## orthorhombic Gd2OSe2 [Pnma]
DFT (r2SCAN) results
maximum on-site magnetic moment: 6.87 μ_B
saturation magnetization: 0.00 T
FM stabilisation energy against the most favourable competing order: -5 meV per magnetic atom

## rhombohedral O6RuY3 [R-3]
hybrid DFT (HSE06) results
highest Γ-point phonon frequency without LO–TO splitting (HSE06): 677 cm-1
integrated molar absorption coefficient of the strongest IR line at the HSE06 level: 2910 km/mol per formula unit
volume-normalised total infrared band strength at the HSE06 level: 67.41 km/mol per Å³
fraction of the total IR intensity in the strongest line (HSE06): 33 %
HSE06 frequency of the most intense IR mode: 399 cm-1

## Fe3Ni2 [R-3m], (12-35) surface
DFT (r2SCAN) results
surface energy per unit area: 2.35 J m-2

## tetragonal Nb4Ni4Si7 [I4/mmm], (110) surface plane, no spin
DFT (r2SCAN) results
surface energy per unit area: 2.01 J m-2

## orthorhombic Ge3Sc2 [Immm]
G₀W₀@r2SCAN results
hot-electron lifetime at 2 eV (G0W0): 9.1 fs
G0W0 electron inelastic mean free path at 2 eV: 3.3 nm
G0W0 electron inelastic mean free path at 5 eV: 0.7 nm
inelastic lifetime τ of 2 eV holes in the G0W0 approximation: 6.6 fs
G0W0 hole inelastic mean free path at 2 eV: 3.7 nm

## cubic Bi5Se8 [F-43m]
r2SCAN+rVV10 results
remark: the magnetic order is undecided
maximum on-site magnetic moment: 0.08 μ_B
saturation magnetization: 0.02 T
magnitude of the spin polarization at the Fermi level: 24 %

## scheelite-type AgTcO4 [I41/a]
a photodiode's simulation (drift-diffusion, with HSE06's gap and AMSET on r2SCAN's bands) results
photodiode cut-off frequency: 1.22 GHz
bandwidth × quantum efficiency: 1.22 GHz
photocurrent density at saturation: 92.5 A/cm²
photodiode quantum efficiency (QE) at 193 nm: 100 %

## trigonal Li2O9Ti4 [P-3c1]
G₀W₀@r2SCAN results
computed lowest direct G₀W₀ quasiparticle gap including SOC: 5.04 eV
computed energy of the minimum direct gap above Eg in G₀W₀ with SO coupling: 0.09 eV

## orthorhombic Co5Ge3La [Cmcm], compare: mixture
RPBE results
volume calculated with the RPBE functional: 15.44 Å3/atom
RPBE formation energy: -0.299 eV per atom
maximum local magnetic moment (RPBE): 1.06 μ_B

## kesterite-type Ag2GeS4Zn, temperature: 900, bands: hse06, carriers: electrons, doping: 19
strained cells' stresses (r2SCAN) results
AMSET input longitudinal modulus: 90 GPa

## Sc2CoCuSn2 [P3m1]
DFT (r2SCAN) results
D_calc: 6.58 g/cm³
energy relative to competing phases: 40 meV/atom
atomisation energy per atom: 4.34 eV per atom
density of states at the Fermi level: 0.44 per eV per atom

## cubic Ca3NSb [Pm-3m], (110) surface plane
DFT (r2SCAN) results
surface energy per unit area: 1.01 J m-2

## tetragonal Cd2CuGaTe4 [I-42m]
Boltzmann equation in r2SCAN+rVV10 results
off-diagonal fraction κOD/κL at 300 K (BTE, r2SCAN): 2.36 %
κL,max/κL,min at 300 K (r2SCAN, BTE): 1.19
lattice thermal conductivity along the least conductive direction at 300 K (BTE, r2SCAN): 3.80 W/m·K
r2SCAN+vdW average phonon linewidth-to-frequency ratio at 300 K: 1.8 %
average κL at 300 K (BTE, r2SCAN): 4.29 W/m·K

## wurtzite-derived Mg2N3P
DFT (r2SCAN) results
E_form: -1.12 eV per atom

## monoclinic Nb2O9Sn3Zn [Cm]
DFT (r2SCAN) results
computed smallest direct gap: 2.57 eV

## YScAl [Cmcm]
DFT (r2SCAN) results
D_calc: 3.70 g/cm³
energy relative to competing phases: 38 meV/atom
density of states at the Fermi level: 0.82 per eV per atom